crystal  symmetry  case  theory  remark  result  experiment
MgCdCoAs₂O₈  P1, no. 1  -  DFT-HSE06  -  calculated Eg 3.2 eV  -
Pd₂CuSn₄  R-3m, no. 166  -  PET-OMAD-S (machine-learned potential)  -  lowest optical phonon frequency at Γ (imaginary shown as negative) 58.37 cm-1  -
NbPtSi₂  P4/nmm, no. 129  -  PBEsol+DMFT  -  maximum dynamically screened moment of a d shell in the paramagnetic state 0.117 Bohr magnetons; max. instantaneous d moment 1.722 Bohr magnetons; quasi-particle mass in units of the bare band mass 1.074  -
Au₄Zn  R-3m, no. 166  -  DFT-PBEsol  -  formation enthalpy -0.1 eV/atom  -
δ-Pd2Al3  P-3m1  Fe substituting for Al (11-fold site), 1 in 18  DFT-r2SCAN  -  electronic density of states near the Fermi level (within about 0.4 eV) 0.286 states/eV per atom; spin polarisation near the Fermi level -12.33 %; total magnetic moment per cell 3.593 Bohr magnetons; largest on-site spin moment 3.445 Bohr magnetons  -
TaAu₄  C2/m, no. 12  neutral vacant Au site (VAu) (site 2 of 2), gold-rich, 30 atoms/cell  PET-OMAD-S (machine-learned potential)  -  defect formation enthalpy ΔHf 1.1 eV  -
W3MoS6Te2  P-6m2  neutral Mo-on-W antisite (next to 6 Te), 36-atom cell  rev-vdW-DF2  -  average outward breathing displacement of the defect's nearest neighbours -0.009 Å; maximum change in position of a host atom 0.010 Å  -
Mg₆Pt₂Ag(10-11)  P-3m1, no. 164  7.2-Å-thick slab  DFT-r2SCAN  -  electron work function 3.5 eV  -
CdSnCl₆(11-20)  R-3, no. 148  9.4-Å-thick slab  DFT-HSE06  -  mean NN distance 2.398 Å; vertical distance between the film's topmost and bottommost nuclei 9.832 Å; shortest interatomic contact 2.297 Å  -
Ca₂N₂S  C2/c, no. 15  -  PET-MAD-S 1.6 (machine-learned potential)  -  Voigt–Reuss–Hill shear modulus 33.56 GPa; Hill Young's modulus EH 84.49 GPa; Poisson's ratio from the Hill-averaged bulk and shear moduli 0.259; polycrystalline longitudinal elastic wave velocity vl 6.246 km s⁻¹; aggregate shear-wave velocity VS 3.562 km s⁻¹; Debye temperature ΘD from the average sound velocity 453.0 K  -
InCu₇O₄  C2/m, no. 12  -  DFT-r2SCAN  -  calculated widest gap in the density of states around EF 0.535 eV; calculated occupied-unoccupied gap 0.535 eV  -
BaRh2Si2  P21/c  (010) surface, 13.3 Å film  DFT-PBEsol  -  electronic density of states near the Fermi level (within about 0.2 eV) 0.428 states/eV per atom  -
Sc4NS  C2/m  (010) surface, 6.7 Å film  DFT-r2SCAN  -  electron work function 3.1 eV  -
ScCuSe2  C2/m  (110) surface, 11.1 Å film  BEEF-vdW  doubtful: it includes the strain energy of another functional's geometry  surface energy σ 0.5 J/m^2  -
Hf₃Zr₄CN₆  P1, no. 1  -  DFT-HSE06  -  electronic density of states near the Fermi level (within about 0.4 eV) 0.248 states/eV per atom  -
NbO₂(001)  P2₁/c, no. 14  7.6-Å-thick slab  DFT-r2SCAN  -  electronic density of states near the Fermi level (within about 0.2 eV) 0.401 states/eV per atom  -
MgSn2HgTe4  P2/m  neutral Sn vacancy (site 2 of 2), 32-atom cell, from the pure elements  AM05  doubtful: it includes the strain energy of another functional's geometry  defect formation enthalpy ΔHf 0.5 eV  -
Y₂Sc₃AlN₆  C2, no. 5  neutral vacant Y site (VY) (site 1 of 2), 48-atom simulation cell  HISS  doubtful: the moment doesn't fit the electron count, so bands are partly filled on this k-mesh  calculated widest gap in the density of states around EF 0.849 eV; calculated occupied-unoccupied gap 0.000 eV; total magnetic moment per cell 2.249 Bohr magnetons; largest on-site spin moment 0.711 Bohr magnetons  -
ZrS₂Br₂  P-1, no. 2  -  rev-vdW-DF2  -  hole effective mass (harmonic mean over directions) 1.565 m0  -
AcFBrI  -  neutral vacant Ac site (VAc) in a sheet, 36-atom simulation cell  HISS  -  calculated widest gap in the density of states around EF 2.270 eV; calculated occupied-unoccupied gap 1.876 eV; total magnetic moment per cell 1 Bohr magnetons; largest on-site spin moment 0.478 Bohr magnetons  -
Pt₇Cu  Fm-3m, no. 225  Ir at the Pt position (IrPt) (next to 12 Pt), 1 in every 28 substituted  DFT-PBEsol  -  electronic density of states near the Fermi level (within about 0.4 eV) 1.144 states/eV per atom  -
Ba₂CuF₆  Cmce, no. 64  -  r2SCAN+rVV10  -  largest on-site spin moment 0.769 Bohr magnetons  -
MgCd₃Zn₂Se₆  P3m1, no. 156  neutral vacant Se site (VSe) (site 3 of 6), 48-atom cell, chemical potentials of the pure elements  optPBE-vdW  doubtful: it includes the strain energy of another functional's geometry  defect formation enthalpy ΔHf 2.1 eV  -
BaAu₃Bi₃(0001)  P6₃/m, no. 176  9.6-Å-thick slab  HSEsol+SOC  doubtful: this k-mesh is coarse for a metal  electron work function 4.1 eV  -
SrPdAuAs₂(100)  P4/nmm, no. 129  4.5-Å-thick slab  PET-MAD-S 1.6 (machine-learned potential)  -  surface energy σ 0.7 J/m^2  -
Mn3SnGe2  P6/mmm  Pb substituting for Sn, 1 in 6  DFT (LDA)  doubtful: it includes the strain energy of another functional's geometry  substitutional energy 0.8 eV  -
Ge₅S₂Se₂Te  Cm, no. 8  neutral vacant Ge site (VGe) (next to 4 S, 1 Se and 1 Te), 30-atom cell, chemical potentials of the pure elements  DFT-PBEsol  -  defect formation enthalpy ΔHf 0.5 eV  -
Sc₅Fe₂Cu  Fmmm, no. 69  neutral vacant Sc site (VSc) (5-fold site), 32-atom simulation cell  DFT-r2SCAN  -  electronic density of states near the Fermi level (within about 0.4 eV) 0.941 states/eV per atom; spin polarisation near the Fermi level -22.30 %; total magnetic moment per cell 7.746 Bohr magnetons; largest on-site spin moment 2.471 Bohr magnetons  -
Mg2GeO4  Fd-3m  -  SCAN  -  calculated widest gap in the density of states around EF 4.053 eV; calculated occupied-unoccupied gap 4.053 eV  Mg2GeO4 (spinel, Fd-3m): optical gap = 5.1 eV (film, spectroscopic ellipsometry)
In₃P₂Sb(110)  Cmc2₁, no. 36  8.4-Å-thick slab  DFT-HSE06  -  calculated Eg 1.9 eV  -
Mg₂Si₂P₃As  C2, no. 5  Te at the As position (TeAs), 1 in every 8 substituted  DFT (LDA)  -  calculated widest gap in the density of states around EF 1.259 eV; calculated occupied-unoccupied gap 0.000 eV  -
TaNbO₅  P2/m, no. 10  neutral Nb self-interstitial (Nbᵢ), 28-atom simulation cell  DD-RSH-CAM  doubtful: the moment doesn't fit the electron count, so bands are partly filled on this k-mesh  calculated widest gap in the density of states around EF 1.615 eV; calculated occupied-unoccupied gap 0.000 eV; total magnetic moment per cell 0.750 Bohr magnetons; largest on-site spin moment 0.728 Bohr magnetons  -